DFT results

The (010) facet of BiPbLa2 [Cmcm, orthorhombic] was studied in r2SCAN meta-GGA, where its adsorption energy of intact NH3 (r²SCAN) equals -0.76 eV. Within r2SCAN meta-GGA, the (011) facet of Sn4Cu3NiLuYb3 [Pmc21, orthorhombic] is found to have an adsorption energy of intact NH3 (r²SCAN) of -1.17 eV. The (120) facet of Sn2La4NF [Pmn21, orthorhombic] was studied in r2SCAN meta-GGA, where its adsorption energy of intact NH3 (r²SCAN) equals -0.95 eV. Within r2SCAN meta-GGA, the (001) facet of GaY4CaS4 [I4/m, tetragonal] is found to have an adsorption energy of intact NH3 (r²SCAN) of -0.96 eV. The (001) facet of Sn3Y [Amm2, orthorhombic] was studied in r2SCAN meta-GGA, where its adsorption energy of intact NH3 (r²SCAN) equals -0.88 eV. The (100) facet of La2SeS2 [Pnma, orthorhombic] was studied in r2SCAN meta-GGA, where its adsorption energy of intact NH3 (r²SCAN) equals -0.97 eV. The (0001) facet of Ni13Sc3B2 [P6/mmm, hexagonal] was studied in r2SCAN meta-GGA, where its adsorption energy of intact NH3 (r²SCAN) equals -1.10 eV. Within r2SCAN meta-GGA, the (001) facet of SnBa6O2 [C2/m, monoclinic] is found to have an adsorption energy of intact NH3 (r²SCAN) of -0.56 eV.